First-principles data

Task: estimate the transition-state theory on rev-vdW-DF2//r2SCAN+rVV10 (no better than guessing on published processes) result for the initial uptake of (2,4-dimethylpentadienyl)(ethylcyclopentadienyl)ruthenium after the inhibitor aniline (100 Pa; a layer with a one-molecule gap in each cell wherever it stays) on bare Ru(0001) versus methylated amorphous SiO2 (a model of SiOCH), with 2.8 Si-CH3 and 1.4 OH per nm² (precursor at 10 Pa) (remark: this method missed its lab check on sticking probabilities; first steps on ideal surfaces, not a film's selectivity; one patch of a glass that a learned potential made; the slab may have a lower form; this approach missed its lab check on selectivity; uptake on Ru(0001) may be too high; uptake on SiOCH is rough).
Answer: log10 of the relative uptake rate on Ru(0001) versus SiOCH at 250 °C 10.9 and log10 of the relative uptake rate on Ru(0001) versus SiOCH at 350 °C 9.7